## LiICl2 (space group R-3m)
hybrid DFT (HSE06) results
lowest ω_opt(Γ) (< 0 if imaginary): -125.2 cm⁻¹

## Si4GeSn3 (space group Cmm2), +4.5% biaxial strain in the (001) plane
DFT (r2SCAN) results
lowest ω_opt(Γ) (< 0 if imaginary): 66.40 cm⁻¹

## Hf2NbBi (space group P4/mmm)
DFT (r2SCAN) results
lowest ω_opt(Γ) (< 0 if imaginary): 95.89 cm⁻¹

## AlCo4Ti3 (space group No. 229), lattice fixed to that of Co4Ti3Fe
DFT (r2SCAN) results
lowest ω_opt(Γ) (< 0 if imaginary): 177.2 cm⁻¹

## Rh2O3(II)-type Ga2O3, +1% (010) biaxial strain, out-of-plane dimension fixed
DFT (r2SCAN) results
lowest ω_opt(Γ) (< 0 if imaginary): 134.0 cm⁻¹

## Ag2Cu3Pt (space group No. 164)
DFT (r2SCAN) results
remark: doubtful
lowest ω_opt(Γ) (< 0 if imaginary): 42.11 cm⁻¹

## AuNb (space group No. 129)
hybrid DFT (HSE06) results
lowest ω_opt(Γ) (< 0 if imaginary): 50.47 cm⁻¹

## BiGe2SbSe5 (space group No. 8)
PET-OMat-S (machine-learned potential) results
lowest ω_opt(Γ) (< 0 if imaginary): -68.39 cm⁻¹

## NaCl-type ScSe, (110) biaxial strain, ε = +1.5%
DFT (r2SCAN) results
lowest ω_opt(Γ) (< 0 if imaginary): 213.6 cm⁻¹

## Ag2LaMgZn2 (space group No. 164)
SevenNet-0 (machine-learned potential) results
lowest ω_opt(Γ) (< 0 if imaginary): 51.59 cm⁻¹

## S4Se2Sn2Zr (space group No. 8), (010) biaxial strain, ε = -0.75%
rVV10 results
lowest ω_opt(Γ) (< 0 if imaginary): 38.63 cm⁻¹

## ordered Cd0.5Hg0.5S (space group No. 115), under 2 GPa pressure
Stillinger-Weber (force field) results
lowest ω_opt(Γ) (< 0 if imaginary): 60.51 cm⁻¹